Simulation summary

non-crystalline Si$_{3}$N$_{4}$ with 4.3 surface NH$_{2}$ and 4.3 surface NH per square nanometer, reaction N-H* + MoO2Cl2 → N-MoO2Cl* + HCl at a full inhibitor layer of benzenethiol (bound by PhSH + NH2* → C6H5S* + NH3; 3.4 per nm²), 1.16 nm² periodic slab, gas held at 10 Pa; transition-state theory on optB88-vdW//r²SCAN+rVV10 (remark: not checked against measurements; its edge-sharing tetrahedra may be unusually reactive; one patch of a glass that a learned potential made; the slab has a lower form; with estimated vibrations); Arrhenius activation energy referenced to the adsorbed state at 400 °C: 1.40 eV; log10 of the first-order rate constant for reaction of the adsorbed species, in s⁻¹, at 400 °C: 2.8; log10 of the back-reaction rate constant in s⁻¹ at 400 °C: 9.4; Arrhenius activation energy of the gaseous product's desorption step, 400 °C: 0.33 eV; decadic logarithm of the rate constant for release of the gaseous product from the surface in s⁻¹ at 400 °C: 12.9; log10 of the fraction of impinging molecules that react at 400 °C: -10.1
reaction cyclo[C(CH2CH3)CH2CH2CHCH]* → EtCpH* + H* on Ni/Si-terminated NiSi(010) (axes b < a < c), EtCpH: 1-ethylcyclopentadiene; RPBE//rev-vdW-DF2 (remark: not checked against measurements); reaction energy at infinite separation of the adsorbed species: -0.41 eV
hydroxylated monoclinic ZrO2(-111), with 4.5 bridging OH per nm², reaction MoOF4 → MoOF3* + F*, 1.33 nm² cell; optB88-vdW//r²SCAN+rVV10 (remark: r2SCAN+rVV10 missed its lab check on barriers); apparent barrier (transition state vs. separated reactants): -1.48 eV
monoclinic P21/c HfO$_{2}$ with Zr replacing 25% of the cations, the Zr filling neighbouring cation planes one after another, normal to the polar phase's c axis, relaxed lattice, Hf$_{24}$Zr$_{8}$O$_{64}$ simulation cell; r²SCAN+rVV10; shortest pseudocubic lattice parameter: 5.099 Å; middle pseudocubic lattice parameter: 5.196 Å; largest of the three pseudocubic cell lengths: 5.267 Å
bare (110) face of tungsten, bis(cyclopentadienyl)dimethylhafnium adsorbed on a full inhibitor layer of acetylacetone (enol) (bound by Hacac → C5H7O2* + ½ H2; 2.7 per nm²), less one molecule per cell,, 1.48 nm² supercell; optB88-vdW//r²SCAN+rVV10 (remark: not checked against measurements); molecular ΔE$_{ads}$ (negative for binding): -1.56 eV
trinickel aluminide [Pm-3m], boron trapped by the nickel vacancy, B 5-fold coordinated to Ni, vacancy creation included, B from B$_{2}$H$_{6}$ precursor giving off H$_{2}$, Ni removed to its elemental phase; DFT (r2SCAN) (remark: not checked against measurements; run without spin, though r2SCAN would give the crystal moments); heat of solution without zero-point correction: 0.52 eV; E$_{sol}$ (with ZPE): 0.18 eV
SnF⁺ + F + 2e⁻ channel in electron ionization of gaseous SnF$_{2}$; PBE0-D3(BJ)//ωB97X-D3(BJ) (remark: not checked against measurements); reaction threshold energy from thermochemistry at 0 K: 12.38 eV
amorphous SiO2 with 4.1 OH per nm², carrying the product of O-H* + MoO2Br2 → O-MoO2Br* + HBr, reaction MoO2Br* + H2 → MoHOBr(OH)*, 1.45 nm² cell; ωB97M-V//r²SCAN+rVV10 (remark: not checked against measurements; one patch of a glass that a learned potential made; the slab has a lower form); energy change of reaction from isolated reactants to adsorbed products: -0.17 eV
InGaZnO$_{4}$ in the amorphous state, Ga atom (bonded to 4 O at 1.82 to 1.91 Å), quenched structure 1, no defects; DFT (r2SCAN) (remark: such values missed their lab check; a learned potential made the glass); ⁷¹Ga quadrupole coupling C_Q (eQV_zz/h): 18.8 MHz; electric-field-gradient (EFG) asymmetry η: 0.47
the gas-phase dissociative ionization e⁻ + WH2F2 → WHF2⁺ + H + 2 e⁻; PBE0-D3(BJ)//ωB97X-D3(BJ) (remark: not checked against measurements; a ground state's spin is unsure); reaction threshold energy from thermochemistry at 0 K: 11.10 eV
platinum [Fm-3m], H adatom on the (111) surface, vicinal (332) face without reconstruction, 12.8 Å terraces separated by close-packed B ledges (triangular microfacets), one hydrogen atom per 8.3 Å of ledge, H occupying an hcp hollow at the ledge and bonding to 1 ledge and 2 terrace Pt; DFT (PBEsol) (remark: not checked against measurements); energy relative to the most stable terrace site: 0.04 eV
bare Mo(110), reaction MoO2Cl2 → MoO2Cl2* (between the inhibitors) at a full inhibitor layer of ethanethiol (bound by EtSH → C2H5S* + ½ H2; 5.9 per nm²), less one molecule per cell,, 1.54 nm² cell; r²SCAN+rVV10 (remark: not checked against measurements); energy change of reaction from isolated reactants to adsorbed products: -3.64 eV
clean a-Al$_{2}$O$_{3}$ slab, reaction SiMe3(NMe2) → SiMe3* + NMe2* (dissociative adsorption), 1.11 nm² supercell; r²SCAN+rVV10 (remark: one patch of a glass that a learned potential made); ε$_{HOMO}$ of the starting slab relative to the vacuum level: -7.20 eV; slab LUMO energy relative to vacuum before the reaction step: -2.90 eV; μ$_{z}$(TS) − μ$_{z}$(initial surface) per cell with z pointing out of the surface: 0.25 e Å
the gas-phase dissociative ionization e⁻ + Mn(EtCp) → Mn + EtCp⁺ + 2 e⁻; r²SCAN-D4//ωB97X-D3(BJ) (remark: not checked against measurements; a ground state's spin is unsure); reaction threshold energy from thermochemistry at 0 K: 10.52 eV
Si$_{2}$N$_{2}$O in the amorphous state, reaction Si-O + HF → Si-F + H-O of one molecule with one Si-O bond, one representative site, d(Si–O) = 1.64 Å, ∠Si–O–Si = 114°, attacked Si bound to 1 O + 3 N, leaving O to 2 Si; rev-vdW-DF2 on r²SCAN+rVV10 geometries (remark: the same calculation in r2SCAN+rVV10 missed its lab check on reaction energies; a learned potential made the glass; the attacked bond doesn't fully break); energy change on reaction, starting from the free gas and the gas-free glass (negative when favoured): 1.25 eV
solute S atom at the (111) pure twist boundary (Σ7 CSL) in fcc Cu, one segregated atom for every 1.16 nm² of boundary; DFT (PBEsol) (remark: the same calculation in r2SCAN missed its lab check); energy change on moving the solute from a substitutional site in bulk Cu to the most stable segregation site: -0.49 eV
Si(111) with a full layer of H, one on each top Si atom, etch step (*Si)3SiH + HF(g) + NH3(g) → (*Si)3SiF + H2(g) + NH3(g) (HF replacing H, with NH3 as the proton's relay), 1.15 nm² surface cell; transition-state theory on ωB97M-V//r²SCAN+rVV10 with a CCSD(T) cluster correction (remark: r2SCAN+rVV10 missed its lab check on barriers); log10 k (k in s⁻¹) at 25 °C, starting from the adsorbed state: -5.4; log10 k (k in s⁻¹) at 250 °C, starting from the adsorbed state: 1.6; log10 k (k in s⁻¹) at 600 °C, starting from the adsorbed state: 5.2
the gas-phase dissociative ionization e⁻ + SiMe2(NHMe) → SiMe2⁺ + NHMe + 2 e⁻; B2GP-PLYP-D3(BJ)//ωB97X-D3(BJ) (remark: not checked against measurements); reaction threshold energy from thermochemistry at 0 K: 10.84 eV
trimolybdenum silicide [Pm-3n], fluorine trapped by the silicon vacancy, F neighboring 5 Mo, incl. Si vacancy formation, μ_F from HF with H$_{2}$ as product, μ_Si from pure Si; RPBE on rescaled r²SCAN geometries (remark: not checked against measurements); heat of solution without zero-point correction: 5.53 eV; solution energy E$_{sol}$ with r²SCAN ZPE: 5.47 eV
3C-SiC:In (F-43m, 0.926% of C sites, [In] = 4.5×10²⁰ cm⁻³), periodic dopants in the neutral charge state, lattice vectors of the r2SCAN-relaxed undoped host, spin-orbit effects omitted; LAK on r²SCAN geometries (remark: not checked against measurements); calculated VBM-referenced mean energy of the in-gap impurity band (IB) for minority spin: 1.65 eV; calculated lower edge of the minority-spin impurity band in the gap relative to the VBM: 1.59 eV; calculated E$_{top}$ − E$_{VBM}$ of the minority-spin in-gap impurity band: 1.71 eV; in-gap impurity band (IB) occupancy for minority spin: 67 %; In character of the minority-spin in-gap impurity band: 31 %; weight on the first coordination shell of In of the minority-spin impurity band (IB) within the bandgap: 27 %
gas-phase dissociative ionization e⁻ + GaEtCl2 → GaEtCl⁺ + Cl + 2 e⁻; ωB97M-V//ωB97X-D3(BJ) (remark: not checked against measurements); reaction threshold energy from thermochemistry at 0 K: 11.21 eV
reactant complex of the gas-phase protolysis MoOCl4 + CH3CH(CH3)OH → MoO(CH3CH(CH3)O)Cl3 + HCl, 2S+1 = 1; ωB97M-V//ωB97X-D3(BJ) (remark: not checked against measurements); H − H(separated reactants) at 298 K: -74.8 kJ/mol
gas-phase abstraction Ru(EtCp)2 + CH3 → Ru(cyclo[C(CHCH3)CHCHCHCH])(EtCp) + CH4; ωB97X-D3(BJ); reacting C-H bond length in reactant 1: 1.10 Å; Mayer bond order (MBO) of the reactive C–H bond in the first reactant: 0.94; net charge on the Ru atom in reactant 1 by Hirshfeld partitioning: 0.30 e; Hirshfeld atomic charge of the carbon at the reaction centre in the first reactant: -0.07 e
[Hg(C$_{2}$H$_{3}$N$_{3}$)(OH)(H$_{2}$O)]⁺ in aqueous solution, T-shaped, singlet, ligand bound by 1 ring N, protonated at ring N; ligand, in any protonation state: 1,2,4-triazole; ωB97M-V/SMD//B3LYP-D4 with no outer waters; Hg charge in Knizia's intrinsic atomic orbital scheme: 1.36 e; intrinsic atomic orbital charge on the 1,2,4-triazole ligand: 0.26 e; sum of IAO atomic charges over the coordinated water molecule: 0.02 e; q$_{IAO}$(OH ligand): -0.64 e; partial charge on the most positive H atom from intrinsic atomic orbital analysis: 0.421 e